Computed values

gaseous Hf(NHMe)(NMe2)3⁺, doublet, cation of: tris(dimethylamido)(methylamido)hafnium by ωB97X-D3(BJ) => Hirshfeld charge of the hafnium atom 0.74 e, net Hirshfeld charge of the MeNH ligand -0.08 e, algebraically smallest sum of Hirshfeld atomic charges over one N(CH₃)₂ ligand -0.03 e, maximum Hirshfeld charge among the dimethylamido ligands 0.40 e, Hirshfeld spin on Hf 0.00, Hirshfeld N_α − N_β on the methylamido fragment 0.01